Simulation summary

DFT-PBEsol gives Cs2GaCl5 in I4mm, tetragonal (in the unit cell of Cs2InCl5) a total (electronic + ionic) dielectric constant of 6.9.
DFT (LDA) gives RbNa2As in R-3m, rhombohedral (remark: without LO-TO splitting) a highest optical phonon frequency at Γ of 192 cm^-1.
DFT (r2SCAN) predicts that KNa2TlBr2Cl2 in P2/m, monoclinic has an electron effective mass of 0.76 m0.
DFT (r2SCAN) predicts that In3P2As in C222, orthorhombic has a volume per atom of 26.6 Å3/atom.
PET-MAD-S 1.6 (machine-learned potential) predicts that Pb5SnSe3Te3 in P3m1 has a ΔE_f of -0.55 eV/atom.
DFT-PBEsol predicts that In2SiGeO7 in Imma, orthorhombic has a mean clamped-ion dielectric constant of 4.569 and a n_avg (long-wavelength limit, mean over directions) of 2.137.
PET-MAD-S 1.6 (machine-learned potential) predicts that Ta4Cu3 in P6/mmm, hexagonal has a minimum optical phonon frequency ω_min at the Γ point (imaginary modes negative) of 110.3 cm^-1.
OFR2 gives SrAlF6 in Fm-3m, cubic ((001) biaxial strain, ε = +3.6%) a near-Fermi-level density of states (DOS, window half-width ≈ 0.2 eV) of 1.735 states/eV per atom, a ΔE vs. the undeformed cell of 17.71 meV/atom and a mean in-plane stress σ_∥ (positive = tensile) of 4.004 GPa.